Crystal	Symmetry	Theory	Remark	Result
RbSn3Cl7	C2/m, monoclinic	r²SCAN+rVV10	-	electron mass (at 6° from [101]) 0.32 m_e; electron mass (along b) 0.46 m_e; electron mass (at 20° from [10−1]) 2.8 m_e
CuMg30TiO32	P4/mmm, tetragonal	r²SCAN+U	-	magnetisation 0.019 T
Sc4NBrCl4	C2/m, monoclinic	r2SCAN meta-GGA	-	electrons per atom (filled shells, Cl 3p) 5.4; band centre from the Fermi level (filled shells, Cl 3p) -6.43 eV
Sr3Pd2Sn7	Cmmm	r2SCAN meta-GGA	-	shear modulus 25.2 GPa; Young's modulus 65.7 GPa; Poisson ratio 0.30; density 6.68 g/cm³; hydrostatic bulk modulus 55.2 GPa; universal anisotropy index 0.11
Ca2GaSi	Amm2, orthorhombic	r2SCAN meta-GGA	-	absorption of a small sphere in water (400 to 700 nm) 15 μm²/μm³; absorption of a small sphere in water (700 to 1350 nm) 5.4 μm²/μm³
SrCaAg2Cl6	R3	r²SCAN+rVV10	-	electrons per atom (filled shells, Ag 4d) 9.9; band centre from the valence band top (filled shells, Ag 4d) -1.85 eV; electrons per atom (filled shells, Cl 3p) 5.7; band centre from the valence band top (filled shells, Cl 3p) -2.87 eV
SrMg3Ge2	C2/m, monoclinic	r2SCAN meta-GGA	-	elastic constant (C11) 99.1 GPa; elastic constant (C12) 24.7 GPa; elastic constant (C13) 25.7 GPa; elastic constant (C22) 91.0 GPa; elastic constant (C23) 33.6 GPa; elastic constant (C33) 79.5 GPa
MgAg3Zn2	P4/mmm, tetragonal	r2SCAN meta-GGA	metallic, and in good metals electrons carry most of the heat	bulk over shear modulus 2.93; longitudinal sound speed 4.04 km/s; transverse sound speed 1.95 km/s; mean sound speed 2.20 km/s; Debye temperature 258 K; minimum lattice thermal conductivity 0.69 W/(m K)
Tl3WI2Cl6	P-1	r²SCAN+U+rVV10	-	volume 32 Å³ per atom
C17H15NO5	P-1, triclinic	r²SCAN+rVV10	-	energy of formation 0.0 eV per atom
ScCo2NiB	P4/mmm, tetragonal	r2SCAN meta-GGA	-	plasma frequency 1.85 eV; rms Fermi velocity 3.65 ×10⁵ m/s; resistivity times mean free path 61.0 ×10⁻¹⁶ Ω m²; lowest plasma frequency 1.77 eV; highest plasma frequency 2.00 eV; resistivity times mean free path along best axis 58.8 ×10⁻¹⁶ Ω m²
Ba2LaInSe4	P2/m, monoclinic	r²SCAN+rVV10	-	electrons per atom (filled shells, Ba 5p) 6.0; band centre from the valence band top (filled shells, Ba 5p) -13.72 eV; electrons per atom (filled shells, La 5d) 1.7; electrons per atom (filled shells, La 4f) 0.2; band centre from the valence band top (filled shells, La 4f) -2.36 eV; electrons per atom (filled shells, In 5s) 1.9
Ra3Sc4O9	R-3m	r²SCAN shifted to the HSE06 gap	-	refractive index at 589 nm (across c) 2.04; refractive index at 589 nm (along c) 2.12
La4Ag2S	C2/m	r2SCAN meta-GGA	-	bulk modulus 50 GPa
Fe5Pd6Pt	Immm, orthorhombic	r2SCAN meta-GGA	-	mean Bader charge (Fe) 0.65 e; mean Bader charge (Pd) -0.44 e; mean Bader charge (Pt) -0.61 e
4M-yttrium fluoroselenide	-	r2SCAN meta-GGA	-	mean Bader basin volume (Y) 14.0 Å³; mean Bader basin volume (Se) 36.6 Å³; mean Bader basin volume (F) 13.6 Å³
cesium calcium bromide	I4/mcm, tetragonal	r²SCAN+rVV10	-	volume 36 Å³ per atom
C13H16BNO2	C2/c	r²SCAN+rVV10 shifted to the HSE06 gap	-	onset of direct absorption at 1 per μm 4.74 eV; computed onset above band gap 0.05 eV; onset of direct absorption at 10 per μm 4.79 eV; direct absorption at 589 nm 0.00 per μm; efficiency of an ideal solar cell 0.5 μm thick by direct absorption 0.0 %
RbLaCuO3	C2/m, monoclinic	r²SCAN+U	-	energy of formation -2.2 eV per atom
SrMgIn2Ga	I-4m2, tetragonal	r2SCAN meta-GGA	-	field gradient Vzz (Sr) 2.58 ×10²¹ V/m²; field gradient's asymmetry (Sr) 0.00; quadrupole coupling size (Sr) 19.0 MHz; highest NQR line (Sr) 3.17 MHz; field gradient Vzz (Mg) -1.33 ×10²¹ V/m²; field gradient's asymmetry (Mg) 0.00
Li4CrO(PO4)2	P-1, triclinic	r²SCAN+U	-	volume 10 Å³ per atom
FeSb4	C2221, orthorhombic	r2SCAN meta-GGA	-	volume 24 Å³ per atom
scandium selenite	P63/m, hexagonal	r2SCAN meta-GGA	-	distance to the next valence band 0.00 eV
YIr5Si2	Immm, orthorhombic	r2SCAN meta-GGA	-	permittivity at 633 nm (ε1) -0.39; permittivity at 633 nm (ε2) 21